{"formula": "coherently strained Si₀.₅Ge₀.₅ on (001) silicon", "case": "Ge atom (bonded to 2 Ge at 2.46 Å and 1 Si at 2.46 Å; 2.1 Å from the defect's centre; 4.7 Å into the Si0.5Ge0.5 from the interface) at a Si vacancy (charge -2; 3.5 Å into the Si0.5Ge0.5 from the interface) in a stack", "xc": "HSE06 hybrid DFT", "remark": "one small model of the interface", "ground-state intrinsic atomic orbital (IAO) charge on the germanium atom [e]": -0.17}